RuCo$_{2}$CuAl$_{4}$ [R-3m, rhombohedral], neutral Cu vacancy, 32-site supercell by optB86b-vdW → density of states within about 0.4 eV of the Fermi level 0.538 states/eV per atom
ZrAu$_{2}$Ga [Fm-3m, cubic] by optB88-vdW → density of states within about 0.4 eV of the Fermi level 0.391 states/eV per atom
TaWMo$_{2}$P$_{4}$ [P3m1, trigonal], C at the P position (next to 3 Mo and 3 Ta), 1 out of 16 by r2SCAN → density of states within about 0.4 eV of the Fermi level 0.370 states/eV per atom
ZrCu$_{4}$Al [F-43m, cubic], Si at the Al position, 1 out of 4 by LDA → density of states within about 0.4 eV of the Fermi level 0.600 states/eV per atom
WC-type NbN by LAK → density of states within about 0.4 eV of the Fermi level 0.106 states/eV per atom
CoPd [P3m1, trigonal] by HSE06 (remark: doubtful: the cells may be in different spin or electronic states, so their differences needn't come from the stated change) → density of states within about 0.4 eV of the Fermi level 0.441 states/eV per atom, spin polarisation near the Fermi level -41.24 %
Sc$_{4}$Rh$_{2}$Ga [R-3m, rhombohedral] by r2SCAN+SOC → density of states within about 0.4 eV of the Fermi level 0.549 states/eV per atom
VSe$_{2}$ [P6$_{3}$/mmc, hexagonal], neutral interstitial N, 36-site supercell by r2SCAN+D3(BJ)-ATM → density of states within about 0.4 eV of the Fermi level 0.419 states/eV per atom, spin polarisation near the Fermi level 42.39 %, net spin moment of the cell 9.262 μB, largest spin moment on one atom 1.232 μB